First-principles data

compound  symmetry  functional  result
Sr8RuPt3  Pm-3m, cubic  DFT-LDA  DOS near E_F (about ±0.4 eV) 0.704 states/eV per atom
Pt9AlGa2  P-3m1, trigonal  DFT (PBEsol)  DOS near E_F (about ±0.4 eV) 0.580 states/eV per atom; isotropic shear modulus μ (Hill approximation) 99.02 GPa; Young's modulus E in the Hill approximation 262.5 GPa; ω_max(Γ) of the simulation cell 237.9 cm^-1; enthalpy of mixing ΔH_mix from the Pm-3m end members Pt3Al and Pt3Ga 0.433 meV atom⁻¹; ν_H 0.325